CdPo [F-43m] by r2SCAN+rVV10 -> mean Bader charge (Cd) 0.49 e, mean Bader charge (Po) -0.49 e
NbNi₂B₄ [Immm, orthorhombic] by r²SCAN -> mean Bader charge (Nb) 1.52 e, mean Bader charge (Ni) 0.24 e, mean Bader charge (B) -0.50 e
Pt₅Cu₃ [P1, triclinic] by r²SCAN -> mean Bader charge (Pt) -0.24 e, mean Bader charge (Cu) 0.39 e
BaCaIr₂N₂ [P4̄m2, tetragonal] by r²SCAN -> mean Bader charge (Ba) 1.36 e, mean Bader charge (Ca) 1.48 e, mean Bader charge (Ir) -0.12 e, mean Bader charge (N) -1.30 e
Cs3La3PuO8 [R-3m] by r2SCAN+U -> mean Bader charge (Cs) 0.81 e, mean Bader charge (La) 2.08 e, mean Bader charge (Pu) 2.36 e, mean Bader charge (O) -1.38 e
Ti₅B₂Te [I4/mcm, tetragonal] by r²SCAN -> mean Bader charge (Ti) 1.12 e, mean Bader charge (B) -1.85 e, mean Bader charge (Te) -1.90 e
RbPuBr3 [Pnma] by r2SCAN+U -> mean Bader charge (Rb) 0.85 e, mean Bader charge (Pu) 1.51 e, mean Bader charge (Br) -0.79 e
CsHgInF₆ [Imma, orthorhombic] by r²SCAN -> mean Bader charge (Cs) 0.95 e, mean Bader charge (Hg) 1.34 e, mean Bader charge (In) 2.20 e, mean Bader charge (F) -0.75 e